Computed values

Crystal & System & Theory & Remark & Harmonic wavenumber [1/cm] \\
\hline
hydroxylated α-cristobalite SiO2(101) (single silanols, 4.9 OH/nm²) & band of the bend of OH bonded to Ru and Si (one mode per cell) at the reacting site after the step O-H* + RuCp2 → O-Ru(C5H5)* + CpH, 1.6 nm² cell & PBEsol & such values missed their lab check in r2SCAN+rVV10; the product may have lower forms & 939 \\
(110)-oriented silicon with hydrogen surface termination outside the reaction site & band of the bend of GeH bonded to two Ge (one mode per cell) at the reacting site after the step GeH3* → GeH* + H2(g) (at two bonded surface atoms (Ge-GeH3 and Ge-H)), 1.3 nm² cell & rev-vdW-DF2 & the product may have lower forms & 533 \\